compound & system & method & remark & initial-state O 1s core-level binding energy shift relative to the O average in the defect-free film [eV] & initial-state ΔBE(O 1s) vs. the same atom without the defect [eV] \\
\hline
amorphous In-Zn oxide (In:Zn = 5:1) & O atom (neighbours In at 2.11 Å (which has 5 O), In at 2.12 Å (5 O), In at 2.23 Å (6 O), In at 2.27 Å (6 O); 3.8 Å from the defect) at an O vacancy (charge +2; the missing O was bonded to 3 In; nearest metals In at 1.9 Å, In at 2.1 Å, In at 3.0 Å, In at 3.6 Å and In at 3.7 Å) & r2SCAN & not checked against measurements; a learned potential made the glass; includes a lasting rearrangement of the glass; without the cell's charged background, about 0.2 eV higher per unit of positive charge; with the core hole its sign may differ & -0.06 & -0.59 \\
indium zinc oxide (amorphous, 1 In per 5 Zn) & O atom (bonded to 2 In and 2 Zn; 3.92 Å from the defect) at interstitial H (charge +1; as a hydroxyl; nearest metals Zn at 2.3 Å, Zn at 2.4 Å, In at 2.5 Å, In at 2.7 Å and Zn at 2.9 Å) & r2SCAN & not checked against measurements; a learned potential made the glass; without the cell's charged background, about 0.2 eV higher per unit of positive charge; with the core hole its sign may differ & 0.08 & 0.28 \\
amorphous In-Ga-Zn-O (In:Ga:Zn = 1:4:1) & O atom (bonded to 1 In and 2 Ga; 3.28 Å from the defect) at an O vacancy (charge +2; the missing O was bonded to 1 Ga and 2 Zn; nearest metals Ga at 2.2 Å, Zn at 2.4 Å, Zn at 2.6 Å, Ga at 3.2 Å and Ga at 3.5 Å) & r2SCAN & not checked against measurements; a learned potential made the glass; includes a lasting rearrangement of the glass; without the cell's charged background, about 0.2 eV higher per unit of positive charge; with the core hole its sign may differ & 0.58 & -0.01 \\
gallium zinc oxide (amorphous, 2 Ga per 1 Zn) & O atom (bonded to 3 Ga; 3.41 Å from the defect) at interstitial H (charge -1; as a hydroxyl; nearest metals Ga at 2.4 Å, Zn at 2.5 Å, Ga at 2.7 Å, Zn at 2.8 Å and Ga at 2.9 Å) & r2SCAN & not checked against measurements; a learned potential made the glass; metals trap two of the electrons; includes a lasting rearrangement of the glass; without the cell's charged background, about 0.2 eV higher per unit of positive charge; with the core hole its sign may differ & 0.47 & -0.01 \\
indium zinc oxide (amorphous, 2 In per 1 Zn) & O atom (bonded to 4 In; 2.79 Å from the defect) at an O vacancy holding one H (charge -1; as H on metal; the missing O was bonded to 3 In; nearest metals In at 1.8 Å, In at 2.1 Å, In at 2.7 Å, In at 3.5 Å and In at 3.6 Å) & r2SCAN & not checked against measurements; a learned potential made the glass; it may ionize in a larger cell; metals trap two of the electrons, and in HSE06 such forms are almost never as stable as charge +1; without the cell's charged background, about 0.2 eV higher per unit of positive charge; with the core hole its sign may differ & 0.26 & 0.10 \\
amorphous In-Ga-Zn-O (In:Ga:Zn = 5:1:6) & O atom (bonded to 1 In, 1 Ga and 2 Zn; 2.63 Å from the defect) at an O vacancy (charge 0; the missing O was bonded to 1 In, 1 Ga and 2 Zn; nearest metals Ga at 1.4 Å, Zn at 1.6 Å, Zn at 1.7 Å, In at 2.7 Å and Zn at 3.3 Å) & r2SCAN & not checked against measurements; a learned potential made the glass; with the core hole its sign may differ & 0.27 & 0.14 \\
amorphous In-Ga-Zn oxide (In:Ga:Zn = 5:1:3) & O atom (bonded to 2 In, 1 Ga and 1 Zn; to 1 In, 1 Ga and 1 Zn without the defect; 2.57 Å from the defect) at interstitial H (charge -1; as H on metal; nearest metals In at 2.0 Å, In at 2.0 Å, Zn at 2.6 Å, Zn at 3.0 Å and Ga at 3.2 Å) & r2SCAN & not checked against measurements; a learned potential made the glass; usually not the lowest form at this charge; without the cell's charged background, about 0.2 eV higher per unit of positive charge; with the core hole its sign may differ & 0.32 & -0.16 \\
indium gallium oxide (amorphous, 1 In per 1 Ga) & O atom (bonded to 2 In and 1 Ga; 3.03 Å from the defect) at an O vacancy holding one H (charge +1; as H on metal; the missing O was bonded to 2 In and 2 Ga; nearest metals Ga at 2.1 Å, In at 2.2 Å, Ga at 2.4 Å, In at 2.9 Å and In at 3.4 Å) & r2SCAN & not checked against measurements; a learned potential made the glass; the structure isn't a minimum in HSE06; without the cell's charged background, about 0.2 eV higher per unit of positive charge; with the core hole its sign may differ & -0.01 & 0.06 \\
gallium zinc oxide (amorphous, 5 Ga per 1 Zn) & O atom (bonded to 3 Ga; 3.31 Å from the defect) at interstitial H (charge +1; as a hydroxyl; nearest metals Ga at 2.3 Å, Ga at 2.3 Å, Ga at 2.5 Å, Ga at 3.3 Å and Ga at 3.3 Å) & r2SCAN & not checked against measurements; a learned potential made the glass; without the cell's charged background, about 0.2 eV higher per unit of positive charge; with the core hole its sign may differ & -0.14 & 0.50 \\
InGaZnO$_{4}$ with an amorphous structure & O atom (bonded to 1 In and 2 Ga; 3.89 Å from the defect) at an O vacancy holding one H (charge -1; as H on metal; the missing O was bonded to 1 In, 2 Ga and 1 Zn; nearest metals Ga at 1.5 Å, Zn at 1.7 Å, In at 2.4 Å, Ga at 2.5 Å and Ga at 2.9 Å) & r2SCAN & not checked against measurements; a learned potential made the glass; it may ionize in a larger cell; metals trap two of the electrons, and in HSE06 such forms are almost never as stable as charge +1; without the cell's charged background, about 0.2 eV higher per unit of positive charge; with the core hole its sign may differ & 0.45 & -0.07 \\
amorphous In-Ga oxide (In:Ga = 1:5) & O atom (bonded to 1 In and 2 Ga; to 2 Ga without the defect; 2.88 Å from the defect) at interstitial H (charge -1; as H on metal; nearest metals In at 1.8 Å, Ga at 2.5 Å, Ga at 2.7 Å, Ga at 2.9 Å and Ga at 3.0 Å) & r2SCAN & not checked against measurements; a learned potential made the glass; usually not the lowest form at this charge; without the cell's charged background, about 0.2 eV higher per unit of positive charge; with the core hole its sign may differ & -1.27 & -0.24 \\
amorphous In-Ga-Zn-O (In:Ga:Zn = 1:2:1) & O atom (bonded to 1 In, 2 Ga and 1 Zn; 3.61 Å from the defect) at interstitial H (charge -1; as H on metal; nearest metals Zn at 1.7 Å, Ga at 1.9 Å, Zn at 2.4 Å, Ga at 2.5 Å and In at 3.4 Å) & r2SCAN & not checked against measurements; a learned potential made the glass; usually not the lowest form at this charge; without the cell's charged background, about 0.2 eV higher per unit of positive charge; with the core hole its sign may differ & 0.39 & -0.31 \\
amorphous In-Ga-Zn-O (In:Ga:Zn = 2:1:3) & O atom (bonded to 3 In and 1 Zn; 2.85 Å from the defect) at an O vacancy holding one H (charge -1; as H on metal; the missing O was bonded to 2 In and 2 Zn; nearest metals In at 1.4 Å, In at 2.3 Å, Zn at 2.4 Å, Zn at 3.1 Å and Zn at 3.1 Å) & r2SCAN & not checked against measurements; a learned potential made the glass; it may ionize in a larger cell; metals trap two of the electrons, and in HSE06 such forms are almost never as stable as charge +1; without the cell's charged background, about 0.2 eV higher per unit of positive charge; with the core hole its sign may differ & -0.10 & 0.06 \\
indium gallium oxide (amorphous, 1 In per 2 Ga) & O atom (bonded to 2 In and 1 Ga; 2.78 Å from the defect) at an O vacancy holding one H (charge -1; as H on metal; the missing O was bonded to 2 In and 1 Ga; nearest metals Ga at 1.6 Å, In at 2.4 Å, In at 2.5 Å, Ga at 3.2 Å and Ga at 3.4 Å) & r2SCAN & not checked against measurements; a learned potential made the glass; metals trap two of the electrons, and in HSE06 such forms are almost never as stable as charge +1; includes a lasting rearrangement of the glass; without the cell's charged background, about 0.2 eV higher per unit of positive charge; with the core hole its sign may differ & 0.08 & 0.27 \\
amorphous In-Ga-Zn oxide (In:Ga:Zn = 3:2:1) & O atom (bonded to 2 In and 2 Ga; 3.22 Å from the defect) at interstitial H (charge -1; as H on metal; nearest metals Zn at 1.7 Å, Zn at 1.8 Å, Ga at 3.1 Å, Zn at 3.1 Å and Ga at 3.2 Å) & r2SCAN & not checked against measurements; a learned potential made the glass; usually not the lowest form at this charge; without the cell's charged background, about 0.2 eV higher per unit of positive charge; with the core hole its sign may differ & 1.29 & -0.07 \\
indium gallium oxide (amorphous, 2 In per 1 Ga) & O atom (bonded to 2 In and 1 Ga; 3.02 Å from the defect) at an O vacancy (charge +2; the missing O was bonded to 3 In; nearest metals In at 2.3 Å, In at 2.6 Å, Ga at 2.9 Å, In at 3.3 Å and Ga at 3.4 Å) & r2SCAN & not checked against measurements; a learned potential made the glass; without the cell's charged background, about 0.2 eV higher per unit of positive charge; with the core hole its sign may differ & 0.16 & 0.09 \\